We ran RPBE//rev-vdW-DF2 on the reaction Ru(CH2CHCHCH2)(PhEt)* + O* → Ru(CH2CHCHCH)(PhEt)* + OH* on Ru(10-15) precovered with 5.9 O per nm² (1.69 nm² cell, PhEt: ethylbenzene) (remark: the layer rearranges into a higher form than its reference, and a lower one may exist; the search may have missed a lower arrangement of the layer; the clean surface's cell may differ in width) and found that its difference in gas-referenced transition-state energy between the covered and clean surfaces (covered − clean) is 1.54 eV.